First-principles data

Task: estimate the r2SCAN meta-GGA result for TiV2N3 (P-3m1).
Answer: largest atomic moment 1.27 μB, magnetisation 0.00 T, size of the spin polarisation at Fermi level 0.00 % and lead of parallel spins over the best other order -160 meV per magnetic atom

Q: What does r2SCAN meta-GGA give for Ti4Si (C2/m, No. 12) (remark: the magnetic order is undecided)?
A: The largest atomic moment is 0.71 μB, the magnetisation is 0.02 T, the size of the spin polarisation at Fermi level is 6 % and the lead of parallel spins over the best other order is 0.0 meV per magnetic atom.